Crystal  System  Method  Remark  Core-level Mo 3d5/2 binding energy (from the Fermi level, calibrated to one measured line) [eV]  Core-level Mo 3d5/2 binding-energy shift (relative to the substrate's own line) [eV]  Initial-state part of the Mo 3d5/2 shift (relative to the substrate's own line) [eV]  Final-state (screening) part of the Mo 3d5/2 shift (relative to the substrate's own line) [eV]
bare Mo(110)  surface Mo atom (bonded to 10 Mo, and to O of the adsorbate; level with the adsorbate-free surface's top heavy atom; one of 2 alike) beside reacted H2O (split into OH (on Mo) and H (on Mo)), coverage 0.89 per nm²  r2SCAN ΔSCF on r2SCAN+rVV10 geometries  other products may be lower  227.82  -0.08  0.04  -0.12